First-principles data

amorphous InGaZnO4 (cooled at 3 K/ps), Ga atom (neighbours O at 1.82, 1.83 and 1.89 Å; H at 1.63 Å; nearest metal Ga at 3.11 Å; 1.63 Å from the defect) at an O vacancy holding one H (charge +1; as H on metal; the missing O was bonded to 1 Ga and 3 Zn; nearest metals Ga at 1.8 Å, Zn at 1.9 Å, Zn at 2.9 Å, Zn at 3.1 Å and Ga at 3.3 Å) / r2SCAN ΔSCF (remark: not checked against measurements; a learned potential made the glass; includes a lasting rearrangement of the glass; without the cell's charged background, about 0.2 eV higher per unit of positive charge) / Ga 2p core-level binding energy shift relative to the Ga average in the defect-free film -0.05 eV